Computed values

formula, symmetry, case, method, remark, result, experiment
Si2Te, "I-42m, #121", -, r²SCAN+rVV10, -, formation enthalpy 0.07 eV atom⁻¹, -
gahnite (zinc aluminate), -, (100) surface plane, r2SCAN meta-GGA, -, E_surf 1.71 J m-2, -
copper ruthenium oxide (Cu3Ru4O12), "Im-3, #204", -, r2SCAN meta-GGA, -, maximum atomic magnetic moment μ_max 1.13 μB; magnetization 0.41 T; magnitude of the spin polarization at the Fermi level 97 %; magnetic energy difference ΔE = E_other − EFM (lowest-energy other order) 28 meV per magnetic atom, -
titanium vanadium oxide (Ti2VO5), "Cmcm, #63", -, r²SCAN+U, -, calculated density 4.06 g cm⁻³; decomposition energy (negative if stable) 35 meV per atom; N(EF) 0.18 per eV per atom, -
FeZrI6, P-31c, (0001) surface, r²SCAN+rVV10, -, VBM depth below vacuum 5.58 eV, -
Hf6CO, "P-31c, #163", -, r²SCAN+rVV10, -, formation enthalpy -1.02 eV atom⁻¹, -
Ta4CN, "P-3m1, #164", -, r2SCAN meta-GGA, -, net spin moment 0.00 μ_B/atom, -
intermetallic WCr2(211), "Fd-3m, #227", spin-unpolarized, r2SCAN meta-GGA, -, WF 4.46 eV, -
ErTa7O19, P-6c2, -, r2SCAN meta-GGA, -, calculated density 8.71 g cm⁻³; decomposition energy (negative if stable) 1 meV per atom, -
barium manganese tantalum oxide (Ba7MnTa16O48), "P-31m, #162", -, r²SCANh, the magnetic order is undecided, maximum atomic magnetic moment μ_max 4.59 μB; magnetization 0.05 T, -
potassium copper telluride (K2Cu5Te5), "Cmcm, #63", (130) surface plane, r2SCAN meta-GGA, -, WF 4.49 eV, -
bismuth gallium oxide (Bi2GaO5), "Cc, #9", -, HSE06 hybrid DFT, -, calculated smallest valence-to-conduction band separation at the same k-point 2.55 eV; calculated Eg^SOC 2.48 eV; calculated density 7.68 g cm⁻³; decomposition energy (negative if stable) 57 meV per atom, -
intermetallic ZrNi2Al5, "I4/mmm, #139", -, r2SCAN meta-GGA, -, cell volume per atom 14.4 Å^3/atom, -
Sc2BiTe, R-3m, -, r²SCAN+rVV10, -, cell volume per atom 26.0 Å^3/atom, -
Ba2CdTe3, Pnma, -, HSE06 hybrid DFT, -, calculated smallest valence-to-conduction band separation at the same k-point 2.20 eV; calculated Eg^SOC 1.94 eV, -
Mg2CdO3, Immm, -, DD-RSH-CAM with spin-orbit coupling, -, calculated difference between the lowest direct and fundamental band gaps (E_dir − Eg) in DD-RSH-CAM 0.84 eV, -
Zr(SO4)2, Pnma, "neutral Zr vacancy, Zr-rich", r2SCAN meta-GGA, -, formation energy 17.35 eV, -
intermetallic Zr4IrCu(112), "I422, #97", -, r2SCAN meta-GGA, -, WF 3.72 eV, -
hafnium telluride (Hf3Te), "I-4, #82", -, r²SCAN+rVV10, -, cell volume per atom 21.8 Å^3/atom, -
Cs2LiVO4, Cmc21, -, r2SCAN meta-GGA, -, net spin moment 0.00 μ_B/atom, -
YZr4N6, Cmcm, (001) surface, "RPA, on RPBE's structures", -, CO adsorption energy (RPA) -1.43 eV, -
intermetallic Sc2CoZn, "Fm-3m, #225", -, r2SCAN meta-GGA, -, B0 88 GPa, -
In2S3, I41/amd, -, HSE06 hybrid DFT, -, calculated Eg 1.90 eV, "band gap = 2.0 eV (β, direct)"
scandium zinc nitride (Sc3ZnN), "Pm-3m, #221", (100) surface plane, r2SCAN meta-GGA, "on the Sc2N side of (100), next to Sc", "kinetic barrier to dissociation of surface-bound H2 with the r2SCAN meta-GGA 0.24 eV; energy of dissociatively adsorbed H2 with adjacent fragments, using the r²SCAN functional -2.11 eV; r²SCAN transition state energy for dissociative chemisorption of H2 -0.07 eV", -